Calculated properties

- MgF2(110), reaction Mg* + 2 F* + en(g) → Mg vacancy + MgF2(en)(g) (en = ethylenediamine) at a top Mg atom (originally bonded to 5 F), 1.58 nm² cell: ωB97M-V//r2SCAN+rVV10 (remark: not checked against measurements) overall reaction energy per atom removed 3.88 eV
- HfF₄(100), reaction Hf* + 4 F* + 2 NH3(g) → Hf vacancy + HfF2(NH2)2(g) + 2 HF(g) at a top Hf atom (originally bonded to 6 F), 1.52 nm² cell: r2SCAN+rVV10 (remark: this method missed its lab check on which materials etch) overall reaction energy per atom removed 6.06 eV
- bare (0001) surface of α-Al₂O₃, reaction Al* + 3 HCl(g) + N2H4(g) → Al vacancy holding 3 H + AlCl3(N2H4)(g) at a top Al atom (originally bonded to 3 O), 1.37 nm² cell: r2SCAN+rVV10 (remark: not checked against measurements) overall reaction energy per atom removed -3.20 eV
- fluorinated anatase TiO2(101), with 10.3 F per nm², reaction Ti* + 4 F* + 2 Ga(NMe2)3(g) → Ti vacancy + TiF2(NMe2)2(g) + 2 GaF(NMe2)2(g) at a top Ti atom (originally bonded to 4 O and 2 F), 1.16 nm² cell: RPBE//r2SCAN+rVV10 (remark: r2SCAN+rVV10 missed its lab check on which materials etch) overall reaction energy per atom removed 1.32 eV
- F-terminated m-ZrO₂(1̄11) (18.0 F nm⁻²), reaction Zr* + 4 F* + 2 Si(CH3)3(OCH3)(g) → Zr vacancy + ZrF2(OCH3)2(g) + 2 SiF(CH3)3(g) at a top Zr atom (originally bonded to 6 F; already out on the surface, 6.4 Å from its lattice site), in a rebuilt form of the surface, 1.33 nm² cell: r2SCAN+rVV10 (remark: this method missed its lab check on which materials etch; the surface has many rebuilt forms, and lower ones may exist; the surface is metastable, as it has a lower form) overall reaction energy per atom removed 2.27 eV
- LaF3(0001), reaction La* + 3 F* + 2 H2O(g) → La vacancy + LaF(OH)2(g) + 2 HF(g) at a top La atom (originally bonded to 9 F), 1.33 nm² cell: ωB97M-V//r2SCAN+rVV10 (remark: r2SCAN+rVV10 missed its lab check on which materials etch) overall reaction energy per atom removed 7.87 eV
- bulk LaCl₃ crystal (space group P63/m), etch reaction LaCl3(s) + 2 THF(g) → LaCl3(THF)2(g): ωB97M-V//r2SCAN+rVV10 (remark: only r2SCAN+rVV10 has a lab check's verdict) overall reaction energy per atom removed 1.26 eV
- LiF(100), reaction Li* + F* + iPrOH(g) → Li vacancy + Li(OiPr)(g) + HF(g) at a top Li atom (originally bonded to 5 F), 1.18 nm² cell: ωB97M-V//r2SCAN+rVV10 (remark: r2SCAN+rVV10 missed its lab check on which materials etch) overall reaction energy per atom removed 4.79 eV
- (100)-oriented CoO with a clean surface, reaction Co* + 2 HCl(g) + 2 PMe3(g) → Co vacancy holding 2 H + CoCl2(PMe3)2(g) at a top Co atom (originally bonded to 5 O), 1.42 nm² cell: r2SCAN+rVV10 (remark: not checked against measurements; a structure isn't fully relaxed; another spin state is close in energy) overall reaction energy per atom removed -2.94 eV
- amorphous-phase GaF₃, reaction Ga* + 3 F* + PMe3(g) → Ga vacancy + GaF3(PMe3)(g) at a top Ga atom (originally bonded to 5 F), 1.39 nm² cell: HSE06-D3(BJ)//r2SCAN+rVV10 (remark: not checked against measurements; one site of one small amorphous model) overall reaction energy per atom removed 0.99 eV
- fluorinated bixbyite Y2O3(111), with 3.1 F per nm², reaction Y* + 3 F* + 3 CH3OH(g) → Y vacancy + Y(OCH3)3(g) + 3 HF(g) at a top Y atom (originally bonded to 3 O and 3 F), 1.94 nm² cell: RPBE//r2SCAN+rVV10 (remark: r2SCAN+rVV10 missed its lab check on which materials etch) overall reaction energy per atom removed 7.96 eV
- YF₃(010) surface with one added formula unit of YF₃, reaction Y* + 3 F* + 3 Al(CH3)3(g) → Y(CH3)3(g) + 3 AlF(CH3)2(g) at the added Y atom (originally bonded to 6 F), 1.66 nm² cell: rev-vdW-DF2//r2SCAN+rVV10 (remark: r2SCAN+rVV10 missed its lab check on which materials etch) overall reaction energy per atom removed 4.81 eV
- AgCl(100), reaction Ag* + Cl* + HI(g) → Ag vacancy + AgI(g) + HCl(g) at a top Ag atom (originally bonded to 4 Cl), 1.81 nm² cell: HSE06-D3(BJ)//r2SCAN+rVV10 (remark: r2SCAN+rVV10 missed its lab check on which materials etch; the whole slab distorted, so it may not be the real surface) overall reaction energy per atom removed 2.25 eV
- CuCl₂(001), reaction Cu* + 2 Cl* + 2 CH3COOH(g) → Cu vacancy + Cu(CH3COO)2(g) + 2 HCl(g) at a top Cu atom (originally bonded to 4 Cl), 1.67 nm² cell: rev-vdW-DF2//r2SCAN+rVV10 (remark: r2SCAN+rVV10 missed its lab check on which materials etch; a lower magnetic state may exist; its electronic state is in doubt) overall reaction energy per atom removed 3.07 eV
- bulk PbF₂ crystal (space group Fm-3m), etch reaction PbF2(s) + HI(g) → PbFI(g) + HF(g): RPBE//r2SCAN+rVV10 (remark: only r2SCAN+rVV10 has a lab check's verdict) overall reaction energy per atom removed 0.79 eV
- bulk ZrF₄ crystal (space group C2/c), etch reaction ZrF4(s) + NMe3(g) → ZrF4(NMe3)(g): HSE06-D3(BJ)//r2SCAN+rVV10 (remark: only r2SCAN+rVV10 has a lab check's verdict) overall reaction energy per atom removed 1.17 eV
- CdF2(111), reaction Cd* + 2 F* + 2 CO(g) → Cd vacancy + CdF2(CO)2(g) at a top Cd atom (originally bonded to 7 F), 1.50 nm² cell: rev-vdW-DF2//r2SCAN+rVV10 (remark: not checked against measurements) overall reaction energy per atom removed 3.43 eV
- (100)-oriented CaO with a clean surface, reaction Ca* + 2 HCOOH(g) → Ca vacancy holding 2 H + Ca(HCOO)2(g) at a top Ca atom (originally bonded to 5 O), 1.37 nm² cell: rev-vdW-DF2//r2SCAN+rVV10 (remark: r2SCAN+rVV10 missed its lab check on which materials etch) overall reaction energy per atom removed -0.16 eV
- bulk FeCl₂ crystal (space group C2/m), etch reaction FeCl2(s) + 2 pyridine(g) → FeCl2(py)2(g) (py = pyridine): HSE06-D3(BJ)//r2SCAN+rVV10 (remark: only r2SCAN+rVV10 has a lab check's verdict) overall reaction energy per atom removed -0.16 eV
- α-AlF3(01-12) at its sixfold site, reaction Al* + 3 F* + 2 Ga(NMe2)3(g) → Al vacancy + AlF(NMe2)2(g) + 2 GaF(NMe2)2(g) at a top Al atom (originally bonded to 6 F), 1.92 nm² cell: RPBE//r2SCAN+rVV10 (remark: r2SCAN+rVV10 missed its lab check on which materials etch) overall reaction energy per atom removed 3.60 eV
- Ni(111) (one adatom), reaction Ni* + 3 PF3(g) → Ni(PF3)3(g) at the added Ni atom (originally bonded to 3 Ni), 1.30 nm² cell: rev-vdW-DF2//r2SCAN+rVV10 (remark: not checked against measurements) overall reaction energy per atom removed -1.56 eV
- bulk ScF₃ crystal (space group Pm-3m), etch reaction ScF3(s) + 3 HNMe2(g) → Sc(NMe2)3(g) + 3 HF(g): RPBE//r2SCAN+rVV10 (remark: only r2SCAN+rVV10 has a lab check's verdict) overall reaction energy per atom removed 6.75 eV
- bulk CuBr crystal (space group F-43m), etch reaction CuBr(s) + Hacac(g) → Cu(acac)(g) + HBr(g): rev-vdW-DF2//r2SCAN+rVV10 (remark: only r2SCAN+rVV10 has a lab check's verdict) overall reaction energy per atom removed 2.57 eV
- bulk SnF4 (space group I4/mmm), etch reaction SnF4(s) + 2 HBr(g) → SnF2Br2(g) + 2 HF(g): RPBE//r2SCAN+rVV10 (remark: only r2SCAN+rVV10 has a lab check's verdict) overall reaction energy per atom removed -0.83 eV